r²SCAN on r²SCAN+rVV10 geometries predicts that the reaction Si-O + HF → Si-F + H-O of one molecule with one Si-O bond in Si40O40N18C10H14 model of amorphous SiOCN with 11 at.% hydrogen (at one 1.63 Å bond picked as typical, with the attacked Si bonded to 2 O, 1 N and 1 C, and the leaving O to 2 Si at an angle of 126° to the bond) (remark: barely checked against measurements; the glass is a bond-switching model; probably about 0.2 eV too low, to judge by coupled cluster on molecules; the attacked bond doesn't fully break) has an energy of the activated complex relative to the free gas and the bare glass of 1.29 eV and an E_TS − E(lowest state of the molecule beside the bond) of 1.92 eV.